{"formula": "Ni5Cu7", "sg": "C2/m", "case": "Pt dopant on a Ni site (PtNi) (next to 10 Cu and 2 Ni), site fraction 1/15", "xc": "r2SCAN+rVV10", "remark": "doubtful: it includes the strain energy of another functional's geometry", "substitution energy [eV]": -0.6}
{"formula": "GaAlS3", "sg": "Pnma", "xc": "HISS", "mean electron mass [m_e]": 0.57}